DFT results

Q: What does GGA-PBE give for an Ag atom occupying a Mg lattice site (site 1 of 4) in Mg₄GeSiO₈ [Ima2, orthorhombic] (substitution level 1/8)?
A: The substitution energy is 6.56 eV.

Task: estimate the GGA-PBE result for BiSbTe₃ [Immm, orthorhombic].
Answer: lattice constant a 4.557 Å, lattice constant b 6.429 Å, lattice constant c 22.64 Å, density 7.147 g/cm³, mean distance to the nearest neighbour 3.146 Å and shortest distance between two atoms 3.126 Å

Q: What does HSE06@PBE give for Zn₂SnGeO₆ [R3, rhombohedral]?
A: The computed band gap is 3.31 eV.

Q: What does WC give for the (010) surface of orthorhombic ZnSb [Pbca] (11.5 Å film) (remark: doubtful: it includes the strain energy of another functional's geometry)?
A: The surface energy is 0.49 J/m2.

Q: What does PET-OMat-S+D3(BJ) (machine-learned potential) give for ScTaS₆ [Pm, monoclinic]?
A: The volume is 18.8 Å³/atom.

Q: What does DFT-LDA give for a 2D sheet of Bi₂Sb₂SeTe₅ [C2/m, monoclinic] (layer number N = 1)?
A: The computed smallest direct gap is 1.005 eV.

Task: estimate the revPBE+D3(BJ) result for MgCd₂Cl₆ [P3̄1m, trigonal] (remark: doubtful).
Answer: hole mass (harmonic mean over directions) 1.556 m_e

Q: What does GGA-PBEsol give for a substitutional Sn dopant in Al (substitution level 1/27)?
A: The density of states within about 0.4 eV of the Fermi level is 0.447 states/eV per atom.

Q: What does GGA-PBE give for a Ta₂VC₃(001) slab [Immm, orthorhombic] (4.6 Å thin film)?
A: The computed band gap is 0.00 eV.

Task: estimate the GGA-PBEsol result for a Ge atom occupying a Si lattice site in MnP-type NiSi (12.5% Ge substitution).
Answer: density of states within about 0.4 eV of the Fermi level 0.278 states/eV per atom

Q: What does MACE-MPA-0 (machine-learned potential) give for a neutral Be-on-Ni antisite in BeNi [P4/mmm] (under -0.8% of biaxial strain in the (001) plane, 32-atom cell, Be-rich)?
A: The formation energy is 0.00 eV.

When ZrSiO4 (zircon (high), I41/amd) is measured, the density is 4.68 g/cm³.
Q: What does GGA-PBEsol give for ZrSiO₄ [F4̄3m, cubic]?
A: The lattice constant a is 8.247 Å, the density is 2.171 g/cm³, the mean distance to the nearest neighbour is 1.681 Å and the shortest distance between two atoms is 1.628 Å.

Task: estimate the HSE result for a (11-20) film of SrMg2CO (about 8 Å thick (on the ordered crystal's own axes), with Ba for the outermost Sr) (remark: doubtful: the step to a band edge, which was taken from another method's bands, may not hold here).
Answer: ionization potential 2.81 eV

Task: estimate the GGA-PBE result for a neutral N interstitial in HfZrTi2N4 [I-4m2] (32-atom cell, from the pure elements) (remark: doubtful: it includes the strain energy of another functional's geometry).
Answer: formation energy 3.09 eV

Q: What does WC give for a SnGe₄STe₄(010) slab [Cm, monoclinic] (6.3 Å thin film)?
A: The ionization potential is 4.92 eV.

Task: estimate the GGA-PBEsol result for a Zn atom occupying an In lattice site (next to 3 As and 1 Sb) in In₂AsSb [P3m1, trigonal] (25% Zn substitution).
Answer: lattice constant a 4.263 Å, lattice constant c 7.418 Å, mean distance from the doped site to its 4 nearest neighbours 2.565 Å and change in volume per atom -7.037 %